Computed values

We ran DFT (r2SCAN) on orthorhombic Sc2WN4 [#51] and found that its formation energy is -1.41 eV/atom.